First-principles data

rev-vdW-DF2//r2SCAN+rVV10 predicts that the reaction N-H* + VCl4 → N-VCl3* + HCl (first ligand exchange) on β-Si$_{3}$N$_{4}$(0001) with mixed NH$_{2}$ (6.0 per nm²) and NH (6.0 per nm²) termination (1.50 nm² simulation cell) (remark: r2SCAN+rVV10 missed its lab check on barriers; a lower path may exist; other bonds change too) has a reverse activation energy from the adsorbed products of 1.12 eV. RPBE on r2SCAN+rVV10 geometries predicts that a shorted FeCAP made of (001)-oriented Pca21 Hf$_{0.5}$Zr$_{0.5}$O$_{2}$ and Mo(110) electrodes (8 cation planes thick, ordered alloy, bcc Mo strained to fit the film, abrupt single-domain model, polarization counted from cubic fluorite, with W in place of all the outermost cations and 1 O added for each outermost cation at its top interface) (remark: not checked against measurements; such voltages were far off in lab checks, mostly with the wrong sign) has a V$_{built}$-in (top-electrode minus bottom-electrode electron barrier, zero electric displacement) of 0.49 V. PBE0-D3(BJ)//ωB97X-D3(BJ) gives the gas-phase protolysis SiH2INH2 + NH3 → SiH2(NH2)2 + HI a reaction enthalpy ΔH$_{r}$ (298 K) of 33.6 kJ mol⁻¹. DFT (r2SCAN) predicts that hexagonal TiB$_{2}$ in P6/mmm, #191 (AlB$_{2}$-type, uniaxial tension along [10$\bar{1}$0], other stress components relaxed) has a σ$_{true}$ (tension, ε = 1%) of 6.37 GPa, a σ$_{true}$ (tension, ε = 2.5%) of 15.2 GPa, a σ$_{true}$ (tension, ε = 5%) of 28.4 GPa, a σ$_{true}$ (tension, ε = 7.5%) of 39.2 GPa, a σ$_{true}$ (tension, ε = 10%) of 47.4 GPa and a σ$_{true}$ (tension, ε = 12.5%) of 52.8 GPa. r2SCAN+rVV10 with PBEsol's Born charges and ε∞ gives rock-salt CaO with 8 Be for Ca in 16 formula units (one quasi-random cell, stress-free, space group P1, pseudocubic axes a ≤ b ≤ c, single domain at 0 K and fixed strain) (remark: this method missed its lab check; the rock-salt cell is probably only metastable; the rock-salt cell is partly reconstructed) a lowest principal static k-value of 8.46, an intermediate principal static relative permittivity of 10.2 and a static relative permittivity ε$_{r}$ (maximum principal value) of 11.6. DFT (r2SCAN) gives the N–C complex (N$_{Ge}$–C$_{Ge}$) in diamond-cubic Ge in Fd$\bar{3}$m, #227 (μ$_{tot}$(q = -1) = 0 μB, μ$_{tot}$(q = -2) = 1 μB, q = -1 in a metastable atomic configuration) (remark: it has rearranged away from the named sites; one charge is never the lowest (negative U); depends on the cell's size) a mass-weighted displacement ΔQ between charge states -1 and -2 of 1.53 amu^½ Å and a maximum atomic displacement between charge states -1 and -2 of 0.07 Å. LAK on r2SCAN geometries predicts that the β polymorph of Ga$_{2}$O$_{3}$ (C2/m) with 6.3×10²⁰ lutetium atoms per cm³ in place of 1.67% of its gallium atoms (dopants: neutral and periodic, site neighbors: 6 O, lattice: undoped r2SCAN, SOC: off) (remark: the same calculation in HSE06 missed its lab check) has a computed Δ(E$_{C}$ − E$_{V}$) on doping for the host-like band edges of 0.064 eV. G0W0@ωB97X-D3(BJ)//ωB97X-D3(BJ) predicts that gaseous HfCp(OMe) (name: (cyclopentadienyl)(methoxo)hafnium) (remark: not checked against measurements; spin-contaminated) has a binding energy of occupied level 1, counted from the highest, with levels of like energy grouped of 6.0 eV, a binding energy of occupied level 2, counted from the highest, with levels of like energy grouped of 9.1 eV, a binding energy of occupied level 3, counted from the highest, with levels of like energy grouped of 10.7 eV, a binding energy of occupied level 4, counted from the highest, with levels of like energy grouped of 13.3 eV, a binding energy of occupied level 5, counted from the highest, with levels of like energy grouped of 13.8 eV and a binding energy of occupied level 6, counted from the highest, with levels of like energy grouped of 15.2 eV. DFT-PBEsol gives the band of the Si-O stretch of O bonded to Si and Zr (one mode per cell) at the reacting site before the step Zr-O-H* + HfCl4 → Zr-O-HfCl3* + HCl (earlier: ZrCl4 binds at O-H and loses Cl as HCl, then H2O replaces the grafted group's Cl with OH, releasing HCl (three times)) on α-cristobalite SiO2(101) with 4.9 single silanols per nm² (1.6 nm² cell) (remark: not checked against measurements) an integrated IR absorption intensity per cell, polarised along the surface normal of 420 km/mol. DFT (r2SCAN) predicts that a Zn atom (neighbours O at 1.94, 1.97 and 2.20 Å; H at 1.61 Å; nearest metal Zn at 2.76 Å; 1.61 Å from the defect) at interstitial H (charge -1; as H on metal; nearest metals Zn at 1.6 Å, In at 1.9 Å, Zn at 2.7 Å, Zn at 3.0 Å and Zn at 3.1 Å) in amorphous In-Zn oxide (In:Zn = 1:3) (remark: such values missed their lab check; a learned potential made the glass; usually not the lowest form at this charge) has a ⁶⁷Zn quadrupole coupling C_Q (eQV_zz/h) of 27.4 MHz and a η$_{Q}$ of 0.32. DFT (r2SCAN) gives cleavage along a (10$\bar{1}$0) plane doped with Te at N sites in hexagonal AlN in P6$_{3}$mc, #186 (B4 structure, planar density of tellurium atoms 1.62/nm², equivalent to 1 in 4 primitive cells of the plane, zero net cell charge, atomic layers 1.79 Å apart at the cleavage plane, each half ending in Al and N) a largest local moment μ$_{max}$ for a cleavage gap opened by 0.25 Å without relaxation of 0.10 Bohr magnetons, a largest local moment μ$_{max}$ for a cleavage gap opened by 0.45 Å without relaxation of 0.10 Bohr magnetons, a largest local moment μ$_{max}$ for a cleavage gap opened by 0.65 Å without relaxation of 0.09 Bohr magnetons, a largest local moment μ$_{max}$ for a cleavage gap opened by 0.9 Å without relaxation of 0.08 Bohr magnetons, a largest local moment μ$_{max}$ for a cleavage gap opened by 1.4 Å without relaxation of 0.09 Bohr magnetons and a largest local moment μ$_{max}$ for a cleavage gap opened by 2.2 Å without relaxation of 0.08 Bohr magnetons. r2SCAN+rVV10 predicts that a C atom (in C5HF6O2; bonded to O and 2 C; one of 2 alike) of reacted hexafluoroacetylacetone (enol) (split into C5HF6O2 (on Y) and H (on O)) on fluorinated bixbyite Y2O3(111), with 3.1 bridging F per nm² (coverage 0.52 per nm²) (remark: other products may be lower) has a C-O bond distance of 1.27 Å, a min. C-C bond distance of 1.39 Å, a max. C-C bond distance of 1.53 Å and a height z (z = 0 at the top heavy atom of the adsorbate-free surface) of 1.4 Å. ωB97X-D3(BJ) gives the Ga(CH$_{3}$)$_{3}$···CH$_{3}$SH precursor complex on the gas-phase protolysis pathway to Ga(CH$_{3}$S)(CH$_{3}$)$_{2}$ + CH$_{4}$ (spin singlet) a H–C distance (bond formed in the reaction) of 3.23 Å and a MBO(H–C) for the bond formed during the reaction of 0.00. PBEsol on r2SCAN geometries predicts that Pd migration by the vacancy mechanism in WSi2 in I4/mmm (on W's site, paired with a vacancy of W, rich limits set by the pure elements or spontaneous vacancies, ignoring other compounds) (remark: the same calculation in r2SCAN missed its lab check; may not be converged with the cell's size; an upper bound; diffusion in real samples may be far faster) has a diffusion activation energy at the equilibrium vacancy concentration under W-rich conditions of 9.55 eV and a diffusion activation energy at the equilibrium vacancy concentration under Si-rich conditions of 8.21 eV. r2SCAN+rVV10 on rescaled r2SCAN geometries gives the bound Cl–vacancy pair, with the vacancy on the Ir site, in tetragonal IrO$_{2}$ in P4$_{2}$/mnm, #136 (Cl adjacent to 4 O) (remark: not checked against measurements) a ZPE-uncorrected E$_{bind}$(Cl_i–vacancy) with attraction taken as positive of 4.01 eV and a vacancy trap binding energy for the chlorine interstitial (attraction positive, r2SCAN ZPVE included) of 4.03 eV. PBEsol ΔSCF on r2SCAN+rVV10 geometries gives a surface P atom (bonded to 3 In, and to Si of the adsorbate; 0.4 Å below the adsorbate-free surface's top heavy atom) beside reacted Si2Cl6 (split into Cl5Si2 (on P) and Cl (on In)) on clean (110) surface of InP (surface coverage 0.68 nm⁻²) (remark: its lab check passed, but had no case like this; other products may be lower) a binding energy E$_{b}$ of the phosphorus 2p3/2 level with respect to the vacuum level of the surface without adsorbates (calibrated to one measured line) of 134.03 eV and a binding energy offset of the phosphorus 2p3/2 photoemission peak from the substrate's own peak of 0.52 eV.